Simulation summary

aqueous-phase [TaF(OH)5]− (octahedral, S = 0) was studied in B3LYP-D4/C-PCM with no outer waters, where its distance from the most positive H to its bonded O atom equals 0.968 Å, its ZPE correction equals 170.1 kJ mol⁻¹ and its coordination number of Ta equals 6. [Nb(C6H6O7)(OH)3] dissolved in water (distorted octahedral, singlet, ligand bound by 1 alcohol O and 2 carboxyl O, protonated at carboxyl O ×2; ligand, in any protonation state: citrate) was studied in B3LYP-D4/C-PCM with no outer waters, where its distance from the most positive H to its bonded O atom equals 0.979 Å, its ZPE correction equals 442.2 kJ mol⁻¹ and its coordination number of Nb equals 6. Within B3LYP-D4/C-PCM with no outer waters, [Pd(C3H2O4)(H2O)2] dissolved in water (square planar, singlet, ligand bound by 2 carboxyl O; ligand, in any protonation state: malonate) is found to have a distance from the most positive H to its bonded O atom of 0.974 Å, a ZPE correction of 277.1 kJ mol⁻¹ and a coordination number of Pd of 4. the aqueous [VO2(H2O)4]⁺ ion (geometry: distorted octahedral, multiplicity: 1) was studied in B3LYP-D4/C-PCM with no outer waters, where its distance from the most positive H to its bonded O atom equals 0.973 Å, its ZPE correction equals 280.5 kJ mol⁻¹ and its coordination number of V equals 6. aqueous [FeF2(OH)(H2O)3] (distorted octahedral, sextet) was studied in B3LYP-D4/C-PCM with no outer waters, where its distance from the most positive H to its bonded O atom equals 0.972 Å, its ZPE correction equals 234.1 kJ mol⁻¹ and its coordination number of Fe equals 6. Within B3LYP-D4/C-PCM with no outer waters, [SrF(OH)(H2O)6] dissolved in water (distorted dodecahedral, singlet) is found to have a distance from the most positive H to its bonded O atom of 0.970 Å, a ZPE correction of 403.0 kJ mol⁻¹ and a coordination number of Sr of 8. aqueous [WF5(OH)] (octahedral, singlet) was studied in B3LYP-D4/C-PCM with no outer waters, where its distance from the most positive H to its bonded O atom equals 0.974 Å, its ZPE correction equals 63.2 kJ mol⁻¹ and its coordination number of W equals 6. [SbCl(OH)2] dissolved in water (TPY-3 geometry, singlet spin state) was studied in B3LYP-D4/C-PCM with no outer waters, where its distance from the most positive H to its bonded O atom equals 0.974 Å, its ZPE correction equals 69.5 kJ mol⁻¹ and its coordination number of Sb equals 3. Within B3LYP-D4/C-PCM with no outer waters, aqueous-phase [IrCl2(H2O)4]2+ (octahedral structure, 2S + 1 = 2) is found to have a distance from the most positive H to its bonded O atom of 0.976 Å, a ZPE correction of 282.8 kJ mol⁻¹ and a coordination number of Ir of 6. aqueous [Zn(C3H2O4)2(H2O)]²⁻ (trigonal bipyramidal, singlet, ligand bound by 4 carboxyl O; ligand, in any protonation state: malonate) was studied in B3LYP-D4/C-PCM with no outer waters, where its distance from the most positive H to its bonded O atom equals 0.971 Å, its ZPE correction equals 347.4 kJ mol⁻¹ and its coordination number of Zn equals 5. Within B3LYP-D4/C-PCM with no outer waters, [NbO(C6H5O2)(OH)2(H2O)] dissolved in water (distorted octahedral, singlet, ligand bound by 1 phenolic O and 1 phenolic OH, protonated at coordinated phenolic O; ligand, in any protonation state: catecholate) is found to have a distance from the most positive H to its bonded O atom of 0.971 Å, a ZPE correction of 398.5 kJ mol⁻¹ and a coordination number of Nb of 6. Within B3LYP-D4/C-PCM with no outer waters, aqueous-phase [Co(C7H6N2)(H2O)5]2+ (octahedral, quartet, ligand bound by 1 ring N, protonated at ring N; ligand, in any protonation state: benzimidazole) is found to have a distance from the most positive H to its bonded O atom of 0.971 Å, a ZPE correction of 641.0 kJ mol⁻¹ and a coordination number of Co of 6. aqueous-phase [Te(C6H5O7)(OH)4]− (octahedral, singlet, ligand bound by 1 alcohol O and 1 carboxyl O, protonated at carboxyl O; ligand, in any protonation state: citrate) was studied in B3LYP-D4/C-PCM with no outer waters, where its distance from the most positive H to its bonded O atom equals 0.976 Å, its ZPE correction equals 451.9 kJ mol⁻¹ and its coordination number of Te equals 6. Within B3LYP-D4/C-PCM with no outer waters, aqueous [Sn(OH)2(H2O)4]²⁺ (octahedral, singlet) is found to have a distance from the most positive H to its bonded O atom of 0.975 Å, a ZPE correction of 330.6 kJ mol⁻¹ and a coordination number of Sn of 6. Within B3LYP-D4/C-PCM with no outer waters, aqueous [Y(HO2)(H2O)6]²⁺ (distorted dodecahedral, singlet, ligand bound by 1 O and 1 OH, protonated at coordinated O; ligand, in any protonation state: peroxide) is found to have a distance from the most positive H to its bonded O atom of 0.971 Å, a ZPE correction of 418.6 kJ mol⁻¹ and a coordination number of Y of 8. Within B3LYP-D4/C-PCM with no outer waters, [Hf(C6H5O7)(OH)(H2O)3] dissolved in water (distorted capped trigonal prismatic, singlet, ligand bound by 1 alcohol O and 2 carboxyl O, protonated at carboxyl O; ligand, in any protonation state: citrate) is found to have a distance from the most positive H to its bonded O atom of 0.972 Å, a ZPE correction of 537.5 kJ mol⁻¹ and a coordination number of Hf of 7.